Calculated properties

Bi4S3Se3 (C2/m), sheet, 1 layer
functional: PBE+D3(BJ)
ionisation energy: 6.05 eV

cubic SrF2 (Fm-3m), (311) surface, 5.3 Å film
functional: DFT-LDA
ionisation energy: 6.50 eV
measured: SrF2 (Fm-3m): ionisation energy = 10.96 eV (printed as work function, Fermi energy plus half the gap)

BaTeO3 (001) (P21/m), 6.8 Å thick film
functional: HSE06@PBE
ionisation energy: 6.19 eV

Sn2GeSeTe2 (11-20) (P3m1), 4.3 Å thick film
functional: revPBE
ionisation energy: 4.51 eV

Cd2Hg2SeTe3 (11-20) (R3m), 9.3 Å thick film
functional: PBE+D3(BJ)
ionisation energy: 5.16 eV

WSSe (P-3m1), 2D form, 3L
functional: PBE+D3(BJ)
remark: doubtful
ionisation energy: 5.19 eV

CdPO3, sheet
functional: rSCAN
ionisation energy: 8.08 eV

Cd2AsBr (11-20) (P3m1), 8.3 Å thick film
functional: GGA-PBEsol
ionisation energy: 4.91 eV

Mo2S3Se (P21/m), 2D form, layer count 1
functional: rev-vdW-DF2
remark: doubtful
ionisation energy: 6.17 eV

MgZnSe2 (10-10) (R-3m), 6.6 Å thick film
functional: GGA-PBEsol
ionisation energy: 4.90 eV

Sn2CGe (P3m1), (11-20) surface, 7.9 Å film
functional: GGA-PBE
ionisation energy: 4.45 eV

CuPt-ordered Ga2PAs (11-20) (R3m), 4.0 Å thick film
functional: GGA-PBE
ionisation energy: 5.40 eV

InSb, thin film exposing the (110) face, ~12 Å thick, outermost Sb replaced by P
functional: GGA-PBE
ionisation energy: 4.75 eV

NaLiSiH6 (F-43m), (110) surface, 5.0 Å film
functional: r²SCAN
ionisation energy: 5.19 eV

chalcopyrite LiInTe2 (I-42d), (110) surface, 11.5 Å film
functional: GGA-PBE
ionisation energy: 5.61 eV

SnSiO4 (Pmn21), (100) surface, 4.4 Å film
functional: PBEsol+D3(BJ)
ionisation energy: 6.90 eV

TiSiC2 (11-20) (P3m1), 6.4 Å thick film
functional: WC
ionisation energy: 4.35 eV

YSc2N3 (001) (Cmcm), 11.7 Å thick film
functional: r²SCAN
ionisation energy: 3.41 eV

GaBSb2 (11-20) (R3m), 4.0 Å thick film
functional: GGA-PBEsol
ionisation energy: 5.03 eV

fluorite CdF2 (111), 6.2 Å thick film
functional: revTPSS
ionisation energy: 8.20 eV
measured: CdF2 (Fm-3m): ionisation energy = 11.7 eV (photoemission threshold, UPS)

GeCrTe3 (R-3), 2D form, 2L
functional: DFT-LDA
ionisation energy: 5.19 eV

Ge3Si3P4As2, 2D form
functional: GGA-PBEsol
remark: doubtful
ionisation energy: 5.52 eV

In2AlP2As (Imm2), (100) surface, 8.3 Å film
functional: HSE
ionisation energy: 5.78 eV

m-ZrO2 (010), 10.5 Å thick film
functional: DFT-LDA
ionisation energy: 4.02 eV

α′-Ga2S3 (010) (Cc), 13.1 Å thick film
functional: GGA-PBE
ionisation energy: 6.17 eV

SiC (100) (C2/m), 14.9 Å thick film
functional: GGA-PBEsol
ionisation energy: 4.10 eV
measured: SiC (phase not stated): ionisation energy = 6.5 eV (approximate value)

CdCl2 (R-3m), 2D form, layer count 1
functional: SCAN
ionisation energy: 8.37 eV

Mg2Ti3O8 (100) (C2/m), 14.6 Å thick film
functional: PBE+U
ionisation energy: 5.68 eV

Cs2PtCl3I3 (11-20) (R3m), 4.0 Å thick film
functional: GGA-PBE
ionisation energy: 5.93 eV

Ge2SSe, 2D form, -1.2% in-plane biaxial strain
functional: HSEsol
ionisation energy: 4.85 eV

ZrSSe (P3m1), 2D form, 2L
functional: DFT-LDA
remark: doubtful
ionisation energy: 5.99 eV

Sb4SeTe5, neutral vacant Te site (Va_Te) (site 2 of 3) in a sheet, 20-atom host supercell
functional: GGA-PBE
remark: doubtful
ionisation energy: 4.65 eV